First-principles data

LC-ωPBE gives a trivalent germanium center back-bonded to three silicon atoms near the SiO2/Si0.75Ge0.25(001) interface (relaxed Si0.75Ge0.25) (0.5 Å into the Si0.75Ge0.25 from interface 2, total charge 0, reaction: Ge• + NH3 → Ge-NH2 + H) (remark: one path at one site in one model; the bonds that change differ from those named; the released atom ends up bonded, not free; an end point may not be fully relaxed; the products have a lower arrangement; not checked against measurements) an EFS − E(DB⁰) − E(NH3, gas) of 1.47 eV.